When Re2Ti5O14 (P21/c) is calculated with r2SCAN meta-GGA, the average volume per atom is 10.6 Å³ per atom.
We ran r2SCAN meta-GGA on Al5Ir2Ni5Si3 (R3m) and found that its average volume per atom is 12.6 Å³ per atom.
We ran r2SCAN meta-GGA on In7GeCAs7S32 (P1) and found that its average volume per atom is 25.6 Å³ per atom.
When Ta7PbO19 (P-6c2) is calculated with r2SCAN meta-GGA, the average volume per atom is 12.5 Å³ per atom.